{"compound": "MnCo5Al4", "space_group": "P4/mmm", "method": "r2SCAN meta-GGA", "mean atoms-in-molecules (AIM) basin volume for Mn [Å^3]": 10.5, "mean atoms-in-molecules (AIM) basin volume for Co [Å^3]": 16.7, "mean atoms-in-molecules (AIM) basin volume for Al [Å^3]": 5.1}
{"compound": "TiVWMo", "space_group": "F-43m", "method": "r2SCAN meta-GGA", "mean atoms-in-molecules (AIM) basin volume for Ti [Å^3]": 10.2, "mean atoms-in-molecules (AIM) basin volume for V [Å^3]": 11.9, "mean atoms-in-molecules (AIM) basin volume for W [Å^3]": 20.8, "mean atoms-in-molecules (AIM) basin volume for Mo [Å^3]": 18.6}
{"compound": "NiRhAsO6", "space_group": "P-31c", "method": "r2SCAN+U", "mean atoms-in-molecules (AIM) basin volume for Ni [Å^3]": 9.0, "mean atoms-in-molecules (AIM) basin volume for Rh [Å^3]": 10.2, "mean atoms-in-molecules (AIM) basin volume for As [Å^3]": 5.9, "mean atoms-in-molecules (AIM) basin volume for O [Å^3]": 11.0}
{"compound": "CaYFe2O6", "space_group": "Pmn2_1", "method": "r2SCAN+U", "mean atoms-in-molecules (AIM) basin volume for Ca [Å^3]": 11.1, "mean atoms-in-molecules (AIM) basin volume for Y [Å^3]": 12.0, "mean atoms-in-molecules (AIM) basin volume for Fe [Å^3]": 7.1, "mean atoms-in-molecules (AIM) basin volume for O [Å^3]": 12.2}
{"compound": "SrZn2Ga2", "space_group": "I4/mmm", "method": "r2SCAN meta-GGA", "mean atoms-in-molecules (AIM) basin volume for Sr [Å^3]": 19.1, "mean atoms-in-molecules (AIM) basin volume for Zn [Å^3]": 19.8, "mean atoms-in-molecules (AIM) basin volume for Ga [Å^3]": 21.1}
{"compound": "C6H8ClCuN2", "space_group": "C2/c", "method": "r2SCAN+rVV10", "mean atoms-in-molecules (AIM) basin volume for N [Å^3]": 12.5, "mean atoms-in-molecules (AIM) basin volume for H [Å^3]": 6.1, "mean atoms-in-molecules (AIM) basin volume for Cu [Å^3]": 13.5, "mean atoms-in-molecules (AIM) basin volume for C [Å^3]": 9.7, "mean atoms-in-molecules (AIM) basin volume for Cl [Å^3]": 30.6}
{"compound": "C8H12N2O3", "space_group": "P2_1", "method": "r2SCAN+rVV10", "mean atoms-in-molecules (AIM) basin volume for C [Å^3]": 6.9, "mean atoms-in-molecules (AIM) basin volume for H [Å^3]": 5.5, "mean atoms-in-molecules (AIM) basin volume for O [Å^3]": 17.2, "mean atoms-in-molecules (AIM) basin volume for N [Å^3]": 11.8}
{"compound": "NH4F·NH3", "space_group": "Pca2_1", "method": "r2SCAN+rVV10", "mean atoms-in-molecules (AIM) basin volume for N [Å^3]": 19.3, "mean atoms-in-molecules (AIM) basin volume for H [Å^3]": 2.9, "mean atoms-in-molecules (AIM) basin volume for F [Å^3]": 16.5}
{"compound": "NbMn4Zn", "space_group": "F-43m", "method": "r2SCAN meta-GGA", "mean atoms-in-molecules (AIM) basin volume for Nb [Å^3]": 15.5, "mean atoms-in-molecules (AIM) basin volume for Mn [Å^3]": 12.9, "mean atoms-in-molecules (AIM) basin volume for Zn [Å^3]": 13.9}
{"compound": "ZnN2H4Te", "space_group": "P2_1", "method": "r2SCAN+rVV10", "mean atoms-in-molecules (AIM) basin volume for Zn [Å^3]": 15.5, "mean atoms-in-molecules (AIM) basin volume for N [Å^3]": 14.4, "mean atoms-in-molecules (AIM) basin volume for H [Å^3]": 4.0, "mean atoms-in-molecules (AIM) basin volume for Te [Å^3]": 42.1}
{"compound": "BaHf(AsO4)2", "space_group": "P-3", "method": "r2SCAN meta-GGA", "mean atoms-in-molecules (AIM) basin volume for Ba [Å^3]": 25.2, "mean atoms-in-molecules (AIM) basin volume for Hf [Å^3]": 9.9, "mean atoms-in-molecules (AIM) basin volume for As [Å^3]": 7.8, "mean atoms-in-molecules (AIM) basin volume for O [Å^3]": 16.8}
{"compound": "KSb4F13", "space_group": "I4/m", "method": "r2SCAN+rVV10", "mean atoms-in-molecules (AIM) basin volume for K [Å^3]": 17.2, "mean atoms-in-molecules (AIM) basin volume for Sb [Å^3]": 17.8, "mean atoms-in-molecules (AIM) basin volume for F [Å^3]": 14.2}